Computed values

r2SCAN+U+rVV10 run on Cs2WBr6 (Fm-3m) finished: electron density of states mass = 4.5 m_e, effective density of conduction states at 300 K = 2.4e+20 per cm³, distance to the next conduction band of its spin = 0.99 eV, hole mass = 4.5 m_e, hole density of states mass = 4.5 m_e, effective density of valence states at 300 K = 2.4e+20 per cm³
r2SCAN+rVV10 run on triclinic Rb2PuI6 (P-1) finished: electron density of states mass = 7.1 m_e, effective density of conduction states at 300 K = 4.7e+20 per cm³, distance to the next conduction band of its spin = 0.12 eV, hole mass = 1.9 m_e, hole density of states mass = 5.5 m_e, effective density of valence states at 300 K = 3.2e+20 per cm³
r2SCAN meta-GGA run on tetragonal NaEuCr2O8 (I-4) finished: electron density of states mass = 20 m_e, effective density of conduction states at 300 K = 2.2e+21 per cm³, distance to the next conduction band of its spin = 1.98 eV, distance to the conduction bottom of the other spin = 2.07 eV, hole mass = 4.6 m_e, hole density of states mass = 7.4 m_e
r2SCAN meta-GGA run on rhombohedral Ba2ScNbS6 (R-3m) finished: electron density of states mass = 0.26 m_e, effective density of conduction states at 300 K = 3.4e+18 per cm³, distance to the next conduction band = 0.52 eV, hole mass = 0.78 m_e, hole density of states mass = 0.79 m_e, effective density of valence states at 300 K = 1.8e+19 per cm³
r2SCAN+U run on monoclinic Na3TiV3O8 (C2/m) finished: electron density of states mass = 1.7 m_e, effective density of conduction states at 300 K = 5.6e+19 per cm³, distance to the next conduction band of its spin = 0.42 eV, distance to the conduction bottom of the other spin = 0.08 eV, hole mass = 2.9 m_e, hole density of states mass = 2.4 m_e
r2SCAN meta-GGA run on triclinic copper fluorosilicate (P-1) finished: electron density of states mass = 17 m_e, effective density of conduction states at 300 K = 1.7e+21 per cm³, distance to the conduction bottom of the other spin = 4.43 eV, hole mass = 50 m_e, hole density of states mass = 18 m_e, effective density of valence states at 300 K = 1.9e+21 per cm³
r2SCAN+rVV10 run on monoclinic C6H6ClN5 (P21) finished: electron density of states mass = 6.2 m_e, effective density of conduction states at 300 K = 3.9e+20 per cm³, distance to the next conduction band = 0.00 eV, hole mass = 27 m_e, hole density of states mass = 19 m_e, effective density of valence states at 300 K = 2.1e+21 per cm³
r2SCAN+rVV10 run on monoclinic Rb3LaBr6 (P21/c) finished: electron density of states mass = 36 m_e, effective density of conduction states at 300 K = 5.5e+21 per cm³, distance to the next conduction band = 0.00 eV, hole mass = 11 m_e, hole density of states mass = 15 m_e, effective density of valence states at 300 K = 1.4e+21 per cm³
r2SCAN meta-GGA run on hexagonal CsLaO2 (P63/mmc) finished: electron density of states mass = 1.3 m_e, effective density of conduction states at 300 K = 3.8e+19 per cm³, distance to the next conduction band = 0.41 eV, hole mass = 2.7 m_e, hole density of states mass = 4.2 m_e, effective density of valence states at 300 K = 2.1e+20 per cm³
r2SCAN meta-GGA run on rhombohedral YCuSc4S8 (R3m) finished: electron density of states mass = 1.7 m_e, effective density of conduction states at 300 K = 5.4e+19 per cm³, distance to the next conduction band = 0.00 eV, hole mass = 2.9 m_e, hole density of states mass = 5.7 m_e, effective density of valence states at 300 K = 3.4e+20 per cm³
r2SCAN+rVV10 run on C13H9FN2O4 (P21) finished: electron density of states mass = 7.2 m_e, effective density of conduction states at 300 K = 4.9e+20 per cm³, distance to the next conduction band = 0.03 eV, hole mass = 25 m_e, hole density of states mass = 12 m_e, effective density of valence states at 300 K = 1e+21 per cm³
r2SCAN+rVV10 run on hexagonal lead(II) oxide (P63mc) finished: electron density of states mass = 1.2 m_e, effective density of conduction states at 300 K = 3.2e+19 per cm³, distance to the next conduction band = 0.71 eV, hole mass = 1.3 m_e, hole density of states mass = 1.6 m_e, effective density of valence states at 300 K = 4.9e+19 per cm³